First-principles data

tetragonal Mg2Zn2SiN4 [I-42m]
functional: r2SCAN
formation energy: -0.60 eV atom⁻¹

monoclinic Ni2Pd3Cu intermetallic [C2/m]
functional: r2SCAN
formation energy: -0.01 eV atom⁻¹

tetragonal ordered AlAs0.8P0.2 [I-4m2]
functional: r2SCAN+rVV10
formation energy: -0.36 eV atom⁻¹

NiGa2O4 [Imma]
functional: r2SCAN+U
formation energy: -1.95 eV atom⁻¹

Fe2OCl4 [C2/m]
functional: r2SCAN+U+rVV10
formation energy: -1.15 eV atom⁻¹

In2WO3 [Cmcm], no spin
functional: r2SCAN
formation energy: -1.47 eV atom⁻¹

orthorhombic zinc iron molybdenum oxide ZnFeMoO4 [Imma]
functional: r2SCAN+U
formation energy: -1.79 eV atom⁻¹

trigonal FeScGaIrO6 [P31m]
functional: r2SCAN
formation energy: -2.02 eV atom⁻¹

Ta2CuB2 [P4/mbm]
functional: r2SCAN
formation energy: -0.55 eV atom⁻¹

CdAl2SnAs4 [I-42m]
functional: r2SCAN+rVV10
formation energy: -0.38 eV atom⁻¹

monoclinic copper magnesium oxide CuMgO2 [C2/m]
functional: r2SCAN+U
formation energy: -1.90 eV atom⁻¹

orthorhombic strontium nickel hafnium oxide SrNiHf2O6 [Pmma]
functional: r2SCAN+U
formation energy: -3.23 eV atom⁻¹

orthorhombic lithium niobium oxide LiNb2O5 [Cmcm]
functional: r2SCAN
formation energy: -2.75 eV atom⁻¹

orthorhombic gallium tin oxide Ga2Sn2O5 [Ccc2]
functional: r2SCAN+rVV10
formation energy: -1.73 eV atom⁻¹

trigonal FePtCr2RhTe4 [P3m1]
functional: r2SCAN
formation energy: -0.20 eV atom⁻¹

monoclinic CoRuO2(BO3) [P2_1]
functional: r2SCAN+U
formation energy: -1.66 eV atom⁻¹

Mg2Ta2O5 [P-3]
functional: r2SCAN
formation energy: -2.78 eV atom⁻¹

triclinic calcium gallium tungsten telluride CaGa2WTe6 [P-1]
functional: r2SCAN
formation energy: -0.57 eV atom⁻¹

tetragonal bismuth tantalum sulfide BiTa2S7 [I4/mcm]
functional: r2SCAN+rVV10
formation energy: -0.52 eV atom⁻¹

Mg2HfGeO6 [P-1], no spin
functional: r2SCAN
formation energy: -2.86 eV atom⁻¹

orthorhombic silver vanadium oxide AgV2O5 [Pnma]
functional: r2SCAN+U
formation energy: -2.01 eV atom⁻¹

CaTi2O5 [Pnma], no spin
functional: r2SCAN
formation energy: -3.35 eV atom⁻¹

orthorhombic lanthanum palladium iridium oxide La2PdIrO6 [Ima2]
functional: r2SCAN
formation energy: -2.19 eV atom⁻¹

RbBaLuTeO6 [F-43m]
functional: r2SCAN
formation energy: -2.50 eV atom⁻¹

monoclinic scandium cobalt nickel arsenide ScCoNi3As4 [Pm]
functional: r2SCAN+rVV10
formation energy: -0.50 eV atom⁻¹

trigonal nickel scandium gallium sulfide NiScGa2S5 [P3m1]
functional: r2SCAN+rVV10
formation energy: -1.10 eV atom⁻¹

monoclinic TiTaBi2 intermetallic [C2/m]
functional: r2SCAN+rVV10
formation energy: -0.11 eV atom⁻¹

orthorhombic bismuth molybdenum oxide BiMo2O7 [Pnma]
functional: r2SCAN+rVV10
formation energy: -1.98 eV atom⁻¹

cubic scandium niobium carbide ScNb3C3 [Pm-3m]
functional: r2SCAN
formation energy: -0.50 eV atom⁻¹

hexagonal chromium germanide CrGe3 [P6/mmm], nonmagnetic calculation
functional: r2SCAN
formation energy: 0.31 eV atom⁻¹

rhombohedral scandium vanadium nitride ScVN2 [R-3m]
functional: r2SCAN
formation energy: -1.71 eV atom⁻¹

HfNbFe3Al [R3m]
functional: PBEsol
formation energy: -0.34 eV atom⁻¹